Simulation summary

Formula; Symmetry; Functional; Remark; Atomic volume [Å^3/atom]
monoclinic Au3 O6 Tl1; C2/m; r²SCAN+D3(BJ); -; 14.2
rhombohedral Al3 Ga1 Mg2 O8; R-3m; HSE06; -; 9.7
Cd2I3Br; Pm; HSE06+D3; -; 35.6
orthorhombic S1 Se1 Te1 Zn3; Imm2; r2SCAN; -; 23.4
Rh8Al; I4/mmm; PBEsol; -; 13.5
monoclinic Ge1 O4 Si1; Pc; rigid-ion Morse (force field); doubtful; 18.2
BaPbSrCaTe4; P2/m; HSE06; -; 37.3
tetragonal Cu2 Ni1 Rh1; I-4m2; PBEsol; -; 11.8
monoclinic Nb1 S10 Ta2 V1; Pm; HSE06+D3; -; 28.0
Lu3Se2S2; P-1; r2SCAN; -; 23.6
trigonal Sb1 Se2; P-3m1; vdW-DF2; doubtful: it relaxed to a cell whose proportions differ from the given one's by over 8%; 29.6
trigonal Au7 Cu2; P-31m; EAM (force field); -; 15.9